Simulation summary

formula, space group, case, functional, remark, net spin moment of the cell [μB], largest spin moment on one atom [μB]
LaNaC2O6, "Pmc21, #26", "boron substituting for carbon (B_C) (site 1 of 2), site fraction 1/8", AM05, doubtful, 0.087, 0.012
LaTiP2O8, C2, "Cl substituting for O (site 4 of 4), 1 in 32", r2SCAN+rVV10, -, 5, 1.117
Li2CoGeS4, Pc, "neutral Li-on-Ge antisite, 32-atom cell", SOGGA, -, 14.94, 2.372
wurtzite-stannite Cu2MgSiSe4, -, "tungsten substituting for silicon (W_Si), W doping level: 12.5%", LDA, -, 2, 1.409